Computed values

Q: What does LDA give for rutile TiO2 with 1 Ti replaced by Al and 1 O by F in a supercell of 8 formula units (lowest-energy config. found, fully strained (101) epi film on MoO2, SG P1, ideal rutile a, b, c axes) (remark: not checked against measurements; functionals disagree on how polar it is; for one orientation of the dopants; undoped rutile TiO2 comes out much too soft; includes local shifts around the defects)?
A: The average a-axis polar displacement of titanium atoms is 0.003 Å, the average Ti polar off-centering along b is 0.046 Å and the average c-axis polar displacement of titanium atoms is 0.069 Å.

Q: What does PBE0-D3(BJ)/SMD//B3LYP-D4 with no outer waters and a literature proton hydration energy give for the acid dissociation [TaF4(OH)(H2O)] ⇌ [TaF4(OH)2]⁻ + H⁺ in water (remark: the same calculation in ωB97M-V/SMD missed its lab check; the method's mean absolute error on like measurements is 4.1 log units)?
A: The pKa value at 25 °C is -1.4.

Q: What does r2SCAN+rVV10 give for rutile TiO2 ((100) epi layer, fully strained to MoO2, sp. gr. C2) (remark: not checked against measurements)?
A: The mean bond distance around Ti is 1.931 Å, the minimum first-shell bond length R_min of Ti is 1.863 Å, the Ti effective coordination number is 5.7, the maximum deviation of titanium from its ideal crystallographic position is 0.11 Å and the maximum deviation of oxygen from its ideal crystallographic position is 0.11 Å.

Q: What does r2SCAN+rVV10//rev-vdW-DF2 give for CH3OH(ads) → CH3O(ads) + H(ads) on Al-terminated RuAl(100) (remark: the same calculation in rev-vdW-DF2 missed its lab check)?
A: The activation energy (E_a) relative to the adsorbed reactant state is 0.38 eV and the transition-state energy relative to the gas-phase reactant is -0.48 eV.